DFT results

CsNaPtP2 (Cmcm)
functional: r2SCAN+rVV10 shifted to the HSE06 gap
refractive index at 589 nm for light polarized along a: 3.25
b-axis refractive index at 589 nm: 4.29
refractive index for 589 nm light polarised parallel to the c-axis: 4.12

K2O6S2Se (P2_1/c, #14)
functional: r2SCAN shifted to the HSE06 gap
b-axis refractive index at 589 nm: 1.64
refractive index at 589 nm for light polarized at 8° to a: 1.71
refractive index at 589 nm approximately along c*: 1.79

K4(H2P2O7)2·H2O (C2/c, #15)
functional: r2SCAN shifted to the HSE06 gap
index of refraction at 589 nm approximately perpendicular to the bc-plane: 1.49
index of refraction at 589 nm for light polarized 10° from the c-axis: 1.51
b-axis refractive index at 589 nm: 1.52

PtS4V (P1, #1)
functional: r2SCAN+rVV10 shifted to the HSE06 gap
index of refraction at 589 nm for light polarized 17° from the c-axis: 3.24
index of refraction at 589 nm approximately perpendicular to the bc-plane: 3.86
n(589 nm) at 8° from the b axis: 4.65

NaAgVBr6 (C2)
functional: r2SCAN+U+rVV10 shifted to the HSE06 gap
refractive index at 589 nm for light polarized at 33° to a: 1.77
b-axis refractive index at 589 nm: 2.32
index of refraction at 589 nm for light polarized 36° from the c-axis: 2.70

Ba4S5Sn (I4, #79)
functional: r2SCAN+rVV10 shifted to the HSE06 gap
n(E ⊥ c) at 589 nm: 2.47
refractive index for 589 nm light polarised parallel to the c-axis: 2.46

Cl8CrRbSn2 (P-1, #2)
functional: r2SCAN+U+rVV10 shifted to the HSE06 gap
index of refraction at 589 nm for light polarized almost perpendicular to the ac-plane: 1.96
index of refraction at 589 nm for light polarized 41° from the c-axis: 2.02
refractive index at 589 nm for light polarized at 42° to a: 2.05

AcCa2NaO4 (I4/mmm, #139)
functional: r2SCAN shifted to the HSE06 gap+SOC
n(E ⊥ c) at 589 nm: 1.87
refractive index for 589 nm light polarised parallel to the c-axis: 1.88

CMgNa3O7P (P2_1/m, #11)
functional: r2SCAN shifted to the HSE06 gap
b-axis refractive index at 589 nm: 1.50
index of refraction at 589 nm approximately perpendicular to the bc-plane: 1.57
index of refraction at 589 nm for light polarized 8° from the c-axis: 1.57
expt.: refractive index = 1.525 (bradleyite, at 589 nm)

BaIrMgO6 (P312, #149)
functional: r2SCAN shifted to the HSE06 gap
n(E ⊥ c) at 589 nm: 1.94
refractive index for 589 nm light polarised parallel to the c-axis: 2.01

O8P2Rb2V (Pnma, #62)
functional: r2SCAN+U shifted to the HSE06 gap
refractive index at 589 nm for light polarized along a: 1.66
b-axis refractive index at 589 nm: 1.56
refractive index for 589 nm light polarised parallel to the c-axis: 1.59

hexagonal perovskite Ba3ErO9Ru2
functional: r2SCAN shifted to the HSE06 gap
n(E ⊥ c) at 589 nm: 2.05
refractive index for 589 nm light polarised parallel to the c-axis: 2.87